Computed values

r2SCAN with HSE06 band edges gives V_Li in Li4SeO5 [C2/c] (site 8f at 0.11 0.17 0.44) (remark: further charges may be stable) a unpaired electrons (charge 0) of 1 and a unpaired electrons (charge -1) of 0.00.